Calculated properties

La5YAs6 in C2/m, neutral Y interstitial, 36-atom cell by DFT-PBEsol -> density of states within about 0.4 eV of the Fermi level 0.246 states/eV per atom